Simulation summary

* Ba2ScZrO6 (space group C2/m), on the lattice of Ba2YZrO6: HSE06 density of states within about 0.2 eV of the Fermi level 0.514 states/eV per atom
* Fr$_{4}$Au$_{4}$Se$_{3}$S (space group Imm2), at 3 GPa: r2SCAN lattice constant a 6.962 Å, lattice constant b 13.27 Å, lattice constant c 8.548 Å, density 8.194 g/cm³, mean distance to the nearest neighbour 2.773 Å, shortest distance from Se to its first shell of neighbours 2.427 Å